Simulation summary

Task: estimate the mBEEF result for Al2SiS (space group No. 122).
Answer: electron band mass 0.37 m_e